PdZn3 (I4/mmm) by r2SCAN → density ρ 9.05 g cm⁻³, energy relative to competing phases -11 meV per atom, cohesive energy Ec 2.50 eV atom⁻¹, electronic DOS g(EF) 0.20 per eV per atom
(10-12)-oriented hexagonal Mg2Zn3Ga surface (P6_3/mmc) by r2SCAN → E_surf 0.85 J/m^2
CaHfN2 (R-3m) by r2SCAN+rVV10 → magnetization M 0.00 μ_B/atom
triclinic VWO4 (P-1), double counting: fixed, bands: r2scan, kelvin: 600, wavelength: 633 by r2SCAN+DMFT at 600 K with no U on the anions and a fixed double counting (remark: as a metal, which may be false) → Eg from paramagnetic DMFT optics 0.0 eV, DMFT absorption coefficient at 633 nm 23.6 per μm, daylight transmittance of a 10 nm film of the metal from dynamical mean-field theory 72 %
monoclinic MgTi5N6 (C2/m) by r2SCAN → electrical resistivity of a square nanowire 8 nm wide at 300 K (r2SCAN) 34.4 μΩ-cm
orthorhombic CuCrO4 (Cmcm) by r2SCAN+U → average volume per atom 11.8 Å³/atom
monoclinic LiBe5NOF12 (C2) by r2SCAN+D3 → magnetization M 0.00 μ_B/atom
tetragonal TaNb5Ga2 (P-4m2) by PBEsol → average volume per atom 16.8 Å³/atom
orthorhombic TaNb5InSb (Cmmm) by r2SCAN → magnetization M 0.00 μ_B/atom
tetragonal Cu2BeSiSe4 (I-42m) by r2SCAN → pressure coefficient dν/dP of the highest optical mode at Γ 8.38 cm⁻¹ per GPa, −∂ln ω/∂ln V of the highest-frequency phonon at Γ 1.26, pressure derivative of the highest Raman-active phonon frequency 8.38 cm⁻¹ per GPa, lowest mode Grüneisen parameter among Γ-point phonons above 50 cm⁻¹ -0.42, bulk modulus B under hydrostatic conditions 76 GPa, maximum zone-center phonon frequency without the nonanalytic correction 506 1/cm
orthorhombic BaGaON (Pbca), temperature: 300 by Boltzmann equation in PET-MAD, on a structure that the potential relaxed and DFT didn't → wave-like tunneling fraction of κL at 300 K from the Boltzmann transport equation with a machine learning potential 41.66 %, fractional four-phonon scattering rate Γ4/Γ_tot of heat-carrying phonons at 300 K from the Boltzmann transport equation (BTE) using an ML interatomic potential 10.9 %, κ-weighted median phonon MFP (MLIP, BTE, 300 K) 9.6 nm, BTE-calculated a-axis lattice thermal conductivity κL at T = 300 K using a machine learning potential (MLP) 0.97 W/m·K, lattice thermal conductivity along the b axis at 300 K from the Boltzmann transport equation with a machine-learning potential 1.11 W/m·K, κph ∥ c (300 K, BTE, ML potential) 1.42 W/m·K
monoclinic Sr2YbNb4O8Te (P2_1/m), temperature: 300 by r2SCAN → c-axis lattice thermal conductivity at 300 K from the Boltzmann transport equation with r2SCAN 1.91 W/m·K
cubic ZnBe3Se4 (P-43m) by r2SCAN+rVV10 → G 47 GPa, Young's modulus E 118 GPa
Au3Ge2Si3P6 (I-43m) by r2SCAN → G 47 GPa, Young's modulus E 121 GPa
(0001)-oriented rhombohedral KLaSn3Se5 surface (R3m) by r2SCAN (remark: may be polar) → E_surf 0.29 J/m^2
rhombohedral MoO2F2 (R3c) by evGW0 from r2SCAN → lowest direct quasiparticle bandgap at the evGW₀ level 6.49 eV
SrAlGeO3(BO3) (R-3) by r2SCAN → G 59 GPa, Young's modulus E 154 GPa
tetragonal Ta9Fe11Sb10 (P-4m2), double counting: fixed, bands: r2scan, kelvin: 600 by r2SCAN+DMFT at 600 K with a fixed double counting, paramagnetic, with an assumed rate for phonons → ρ_DMFT(600 K) 2332 μΩ-cm, Seebeck coefficient S of the paramagnetic phase at T = 600 K from DMFT -35 μV/K
orthorhombic BaZnCl2F2 (Cmc2_1) by r2SCAN → density ρ 4.33 g cm⁻³, energy relative to competing phases 90 meV per atom, cohesive energy Ec 4.03 eV atom⁻¹
GeTa8TeO25 (I-4), (121) surface by r2SCAN (remark: may be polar) → E_surf 1.21 J/m^2
monoclinic CaSnTe2 (C2/c), gap: HSE06, wavelength: 1064, thickness: 500 by r2SCAN with spin-orbit coupling, by independent particles and with the shift to HSE06's gap, at long wavelengths → index of refraction n(λ → ∞) at the independent-particle level with spin-orbit effects 3.65, long-wavelength birefringence in the independent-particle approximation with spin-orbit coupling 0.055
rhombohedral Mg2GaNbO6 (R3), temperature: 300, mass of: Ga, mass: 27.0 by Boltzmann equation in r2SCAN, with Ga's mass set to 27 → wave-like tunneling fraction of the lattice thermal conductivity at 300 K from the Boltzmann transport equation in r2SCAN with the mass of one element altered 12.00 %, Γ_4ph/Γ_total of heat-carrying phonons at 300 K (r2SCAN, BTE, mass of one element changed) 8.0 %, phonon MFP at 50% κL accumulation at 300 K from the r2SCAN BTE with the atomic mass of one element modified 31.3 nm, κph,a (300 K, r2SCAN BTE, modified mass for one atomic species) 5.31 W/m·K, κL along b at 300 K (r2SCAN, phonon BTE, modified mass for one element) 5.31 W/m·K, c-axis lattice thermal conductivity at 300 K from the Boltzmann transport equation in r2SCAN with the atomic mass of one element altered 4.94 W/m·K
cubic YbSe2 (Pa-3) by r2SCAN → density ρ 6.72 g cm⁻³, energy relative to competing phases 154 meV per atom, cohesive energy Ec 3.81 eV atom⁻¹
monoclinic Si2TeS3 (P2_1/c) by HSE06 → theoretical direct band gap 2.79 eV, theoretical band gap in the presence of spin-orbit coupling 2.69 eV
KNaGa2Bi2Sb6 (Pmn21), (110) surface by r2SCAN+rVV10 → E_surf 0.63 J/m^2
tetragonal Ag2ZnGeTe4 (I-4), temperature: 300 by HSE06 → component of the lattice thermal conductivity tensor along c at 300 K (DFT-HSE06, BTE) 1.61 W/m·K
hexagonal ScAlB4 (P6/mmm) by r2SCAN → magnetization M 0.00 μ_B/atom
MnV5Cl12 (C2/m) by r2SCAN+U+rVV10 → formation energy from the elements -1.62 eV atom⁻¹
orthorhombic CdAs2 (Aea2), temperature: 300, bands: hse06, carriers: holes, doping: 19 by phonons at Γ and the response to a field (r2SCAN+rVV10) → relative permittivity εr (static, AMSET input) 12.4, effective polar phonon frequency in energy units 16 meV
Si2TeS (P1), temperature: 900, bands: hse06, carriers: holes, doping: 19 by phonons at Γ and the response to a field (r2SCAN+rVV10) → relative permittivity εr (static, AMSET input) 10.9, effective polar phonon frequency in energy units 18 meV
monoclinic Sn6As7P (C2), temperature: 900, bands: hse06, carriers: holes, doping: 19 by strained cells' stresses (r2SCAN+rVV10) → P-wave modulus M as provided to AMSET 81 GPa
monoclinic CuNiO2 (C2/m), temperature: 300 by Boltzmann equation in r2SCAN+U (remark: without scattering by spins) → isotropically averaged lattice contribution to the thermal conductivity at 300 K (DFT+U, r2SCAN functional) 29.6 W/m·K, minimum over directions of the lattice thermal conductivity κl at 300 K from Boltzmann transport using r2SCAN with a Hubbard U correction 22.49 W/m·K, ratio of maximum to minimum directional lattice thermal conductivity at 300 K from the Boltzmann transport equation with r2SCAN+U 1.52